First-principles data

Calculations on the (10-11) surface of RhPt2Al4 (space group R-3m) (10.8 Å film) with DFT-r2SCAN yield a work function φ of 4.03 eV.
With DFT-PBEsol, we obtain for a (110)-oriented surface of WAl (space group Fd3̄m) (8.8 Å film) a work function φ of 4.79 eV.